formula, symmetry, case, method, result
CaNiCu4, P-6m2, -, r2SCAN, formation energy -0.12 eV per atom
calcium zinc arsenide (CaZnAs), "C2/m, No. 12", "(0 1 0)-oriented surface, slab thickness = 10.5 Å", PBEsol+U, electron affinity (EA) 3.07 eV